Crystal & Symmetry & System & Functional & Remark & Result \\
\hline
TiAl & P4/mmm & free-standing 1.28 nm diameter [100] nanowire, indices of the four-atom cell, 32 atoms per repeat, as Al16Ti16 & r²SCAN & this method missed its lab check on elements' work functions; magnetic here, unlike the bulk, perhaps spuriously & work function 3.80 eV \\
TaN & Fm$\bar{3}$m, No. 225 & free-standing [110] NW (diameter 0.78 nm), 14 atoms per unit cell, composition Ta$_{7}$N$_{7}$ & r²SCAN & this method missed its lab check on elements' work functions; magnetic here, unlike the bulk, perhaps spuriously & work function 4.01 eV \\
WC & P$\bar{6}$m2, No. 187 & free-standing (0001) slab, 0.71 nm thick,, 5-atomic-layer slab, W termination on both surfaces, ordered H overlayer adsorbed on the upper one at a coverage of 6.8 atoms/nm² & RPBE on rescaled r2SCAN geometries & this method missed its lab check on elements' work functions & mean work function φ (upper and lower surfaces) 4.46 eV \\
Al$_{2}$Au & Fm$\bar{3}$m, No. 225 & free-standing [110] NW (diameter 0.57 nm), 6 atoms per unit cell, composition Al$_{4}$Au$_{2}$ & r²SCAN & this method missed its lab check on elements' work functions; partly reconstructed from the ideal cut; magnetic here, unlike the bulk, perhaps spuriously; counted from a Fermi level inside its gap & work function 4.47 eV \\
adlayer of RhCp on Rh(100) & - & 1.16 nm² surface supercell & rev-vdW-DF2 & - & φ (coverage 3.4 nm⁻²) 3.76 eV; average Bader charge per adsorbate at a coverage of 3.4 nm⁻² -0.02 e \\
S-adsorbed Nb(110) (θ = 19.6 S/nm², initially adsorbate-free surface) & - & surface unit cell of 0.92 nm² & rev-vdW-DF2//r2SCAN+rVV10 & a rebuilt layer, which a real surface needn't reach; r2SCAN+rVV10 missed its lab check on level shifts & work function 4.94 eV; work-function difference, modified minus unmodified surface 0.22 eV \\
W & Im$\bar{3}$m, No. 229 & free-standing (110) slab, 1.12 nm thick,, 5 atomic layers thick, top surface covered by an ordered chlorine overlayer at 7 atoms nm⁻² & PBEsol on rescaled r2SCAN geometries & this method missed its lab check on elements' work functions & mean work function φ (upper and lower surfaces) 4.62 eV \\
TaC & Fm$\bar{3}$m, No. 225 & free-standing [111] NW (diameter 0.61 nm), 20 atoms per unit cell, composition Ta$_{10}$C$_{10}$ & r²SCAN & this method missed its lab check on elements' work functions; magnetic here, unlike the bulk, perhaps spuriously & work function 3.70 eV \\
AlIr & Pm$\bar{3}$m, No. 221 & free-standing (110) slab, 5.08 nm thick,, thickness of 24 atomic planes & r²SCAN & this method missed its lab check on elements' work functions & work function 5.10 eV \\
H adlayer on the Al-terminated Ni$_{2}$Al$_{3}$(10$\bar{1}$1) surface & - & 1.21 nm² surface supercell & rev-vdW-DF2 & the surface itself rearranges; at best metastable in rev-vdW-DF2 & φ (coverage 24.0 nm⁻²) 4.93 eV; average Bader charge per adsorbate at a coverage of 24.0 nm⁻² -0.73 e \\
Al/Cu-terminated η2-CuAl(001) slab (axes b < c < a) with adsorbed OH & - & 1.23 nm² surface supercell & rev-vdW-DF2 & the surface itself rearranges & φ (coverage 4.1 nm⁻²) 4.01 eV; average Bader charge per adsorbate at a coverage of 4.1 nm⁻² -0.89 e; φ (coverage 6.5 nm⁻²) 4.28 eV; average Bader charge per adsorbate at a coverage of 6.5 nm⁻² -0.88 e \\
initially bare Pd(111), after adsorbing 11.4 F per nm² & - & 0.79 nm² cell & r2SCAN+rVV10 & a rebuilt layer, which a real surface needn't reach; its electronic state is in doubt; r2SCAN+rVV10's magnetism here may be an artefact; this method missed its lab check on level shifts & work function 6.70 eV; work-function difference, modified minus unmodified surface 1.45 eV \\